crystal & symmetry & case & functional & result \\
\hline
Au$_{2}$InSn & No. 164 & superlattice period 2 + 2 & GGA-PBEsol & N(E) within ~0.4 eV of E$_{F}$ 0.344 states/eV per atom \\
Ti4Ga2GeC & P-3m1 & 1 + 1 superlattice & GGA-PBEsol & N(E) within ~0.4 eV of E$_{F}$ 0.667 states/eV per atom \\
Ta$_{4}$VW & No. 47 & superlattice period 1 + 1 & AM05 & N(E) within ~0.4 eV of E$_{F}$ 1.237 states/eV per atom \\
Nd$_{2}$InAl & No. 123 & - & TASK & N(E) within ~0.4 eV of E$_{F}$ 1.290 states/eV per atom; spin polarization P close to the Fermi level 58.62 %; largest on-site spin moment 3.322 Bohr magnetons \\